First-principles data

Ru3Ni2Cu intermetallic [P4mm, no. 99], -0.75% biaxial strain in the (001) plane
functional: EV93
density of states within about 0.2 eV of the Fermi energy: 1.256 states/eV per atom

CrB-type molybdenum monoboride, +1.6% uniaxial strain along [010]
functional: MVS
remark: doubtful: the k-mesh, or the interpolation on it, may be too coarse
density of states within about 0.2 eV of the Fermi energy: 0.461 states/eV per atom
average Fermi velocity: 5.827 10⁵ m/s